Computed values

* MnCo$_{4}$Ni [P2/m, no. 10]: DFT-r2SCAN density 8.589 g/cm3, mean NN distance 2.459 Å, lattice constant a 4.276 Å, unit-cell parameter b 2.574 Å, c 6.144 Å, β (conventional cell) 92.75 degrees
* ordered CuVSe$_{1.5}$S$_{1.5}$ [Pm, no. 6]: DFT-r2SCAN density 4.935 g/cm3, mean NN distance 2.362 Å, lattice constant a 6.794 Å, unit-cell parameter b 3.298 Å, c 8.974 Å, β (conventional cell) 109.8 degrees